First-principles data

CrAsO3 (Pnma) by r²SCAN -> mass density 5.52 g/cm³, energy relative to competing phases 148 meV atom⁻¹, cohesive energy 4.68 eV/atom
KMoO6V (P21, No. 4) by r2SCAN+rVV10 -> volume 13.5 Å³ per atom
RbScTiO4 (P21/m) by r2SCAN+rVV10 -> shear elastic modulus 39 GPa, Young modulus 102 GPa
zircon-type CrO4Y, double counting: following, kelvin: 600 by PBEsol+DMFT at 600 K -> relative spectral weight of the magnetic ions at the poorer edge of that gap 0.0 %
LiNi2Si (Fm-3m) by r²SCAN -> volume 10.3 Å³ per atom
LiBe2CrO4 (R3m) by r2SCAN+U -> magnetic moment per atom 0.00 μB per atom
Cr2O6Re (P42/mnm, No. 136) by r2SCAN+rVV10 -> mass density 7.03 g/cm³, energy relative to competing phases -3 meV atom⁻¹, cohesive energy 5.80 eV/atom
Ca3Fe4O9 (C2/m, No. 12) by r2SCAN+U -> magnetic moment per atom 0.00 μB per atom
MnO5SiV (Cc, No. 9) by r2SCAN+U -> mass density 4.14 g/cm³, energy relative to competing phases 22 meV atom⁻¹
half-Heusler PdSnTi (F-43m, No. 216), temperature: 300, doping: 20 by scattering in proportion to the density of states in r2SCAN with spin-orbit coupling -> Seebeck coefficient α with DOS-proportional scattering at an n-type carrier density of 10²⁰ cm⁻³ and 300 K -164 uV/K, thermopower at p = 10²⁰ cm⁻³ and T = 300 K with a scattering rate proportional to the density of states 196 uV/K
NaFe4S4 (Cm) by r2SCAN+rVV10 -> largest atom-resolved magnetic moment 2.93 Bohr magnetons, saturation magnetization 0.00 T, energy of the lowest non-ferromagnetic order relative to the ferromagnetic state -130 meV per magnetic atom
Ta2Os3Ir3 (Cmmm) by GGA-PBE -> magnetic moment per atom 0.00 μB per atom
Ca2GeO6Ti (R-3, No. 148) by HSE -> computed energy band gap 4.91 eV
NaNbB3H (Cmcm) by r²SCAN -> shear elastic modulus 37 GPa, Young modulus 90 GPa
ScNi2 (Fd-3m) by GGA-PBE -> mass density 6.52 g/cm³, energy relative to competing phases -65 meV atom⁻¹, cohesive energy 5.07 eV/atom, N(E_F) 0.70 per eV per atom
Ba2CuPdO4 (Pmmm) by r²SCAN -> largest atom-resolved magnetic moment 0.42 Bohr magnetons, saturation magnetization 0.00 T, abs(P(E_F)) 0.0 %, energy of the lowest non-ferromagnetic order relative to the ferromagnetic state -17 meV per magnetic atom
CsMnSb2 (I4/mmm, No. 139) by r2SCAN+rVV10 -> E_form -0.38 eV/atom
LaNiRuSi2 (I-4m2) by r²SCAN -> magnetic moment per atom 0.00 μB per atom
ordered Sr0.5Ca0.5MnP2 (Amm2, No. 38) by r²SCAN -> volume 20.6 Å³ per atom
Cl4Cs2I5Ta3 (C2/m, No. 12) by rev-vdW-DF2 -> mass density 5.37 g/cm³, energy relative to competing phases 9 meV atom⁻¹
Br5K2Pt (Cmcm, No. 63) by r2SCAN+rVV10 -> E_form -1.16 eV/atom
AuZn2AlPo4 (I-4) by r2SCAN+rVV10 -> magnetic moment per atom 0.00 μB per atom
BaCrI4 (I41md, No. 109) by GGA-PBE -> magnetic moment per atom 0.67 μB per atom
CsK2BP2 (I4/mmm) by r2SCAN+rVV10 -> E_form -0.50 eV/atom
TlRh5S8 (C2/m) by r²SCAN -> magnetic moment per atom 0.00 μB per atom
CdF4Pt (I4/mcm, No. 140) by r²SCAN -> E_form -1.79 eV/atom
Fe2Ni (P-3m1, No. 164) by r²SCAN -> volume 11.5 Å³ per atom
Cu2Se (R-3m) by r2SCAN+rVV10 -> magnetic moment per atom 0.00 μB per atom
CrNdOS (R-3m, No. 166) by r2SCANh -> mass density 5.69 g/cm³
FeO5Tl2 (C2/c, No. 15) by r2SCAN+U -> largest atom-resolved magnetic moment 3.31 Bohr magnetons, saturation magnetization 0.00 T, energy of the lowest non-ferromagnetic order relative to the ferromagnetic state -9 meV per magnetic atom
Mn4O13W3 (P-43m, No. 215) by GGA-PBE -> largest atom-resolved magnetic moment 3.84 Bohr magnetons, saturation magnetization 0.00 T, energy of the lowest non-ferromagnetic order relative to the ferromagnetic state -49 meV per magnetic atom
Cs3Cu3Sb2 (C2/m, No. 12) by HSEsol -> computed energy band gap 0.00 eV